DFT results

Formula	System	Theory	Remark	E_TS(covered) − E_TS(clean), both relative to the gas phase [eV]
reaction MoCp(CO)2(NO)* → Mo(cyclo[CCHCHCHCH])(CO)2(NO)* + H* on Mo(321) precovered with 10.8 NH per nm²	slab cell with a surface area of 1.67 nm²	rev-vdW-DF2	this method missed its lab check on clean surfaces' barriers; the barrier may be far too high, as the path may not begin at the reactant's lowest pose; it binds differently on the clean surface	4.73